compound	case	theory	remark	Hf 4f7/2 core-level binding energy (CLBE, from the surface's pre-adsorption vacuum level, aligned to one measured peak) [eV]
hydroxylated monoclinic HfO2(-111) surface (2.3 terminal OH/nm², 2.3 bridging OH/nm²)	surface Hf atom (bonded to 6 O, and to N of the adsorbate; 1.7 Å below the adsorbate-free surface's top heavy atom) beside the adsorbed product of the step O-Hf(NEtMe)3* + H2O → O-Hf(NEtMe)2(OH)* + HNEtMe (earlier: Hf(NEtMe)4 binds at O-H and loses NEtMe as HNEtMe), θ = 0.76 nm⁻²	HSE06 ΔSCF on r2SCAN+rVV10 geometries	its lab check passed, but had no case like this; its calibration, in a metal, may not carry over; the product may have lower forms; less sure for a transition metal in a compound	21.40